DFT results

the (100) Hf2Ge surface (I4/mcm, tetragonal) (top layer Hf, then Ge) was studied in r²SCAN, where its WF equals 3.01 eV.
Within HSE, Hf on Ta's site in LiTaF6 (R-3) (remark: further charges may be stable) is found to have a charge-state transition level (0/-1) referenced to the VBM of 1.94 eV and a charge-state transition level (0/-1) under the CBM of 6.68 eV.